DFT results

Calculations on cubic Pt7Pb (Fm-3m) (+1% biaxial strain in the (110) plane) with r2SCAN meta-GGA yield a volume of 16.4 A^3/atom. Calculations on tetragonal Hf2Ge (I4/mcm) (-1.6% biaxial strain in the (110) plane) with SevenNet-l3i5 (machine-learned potential) yield a volume of 19.1 A^3/atom.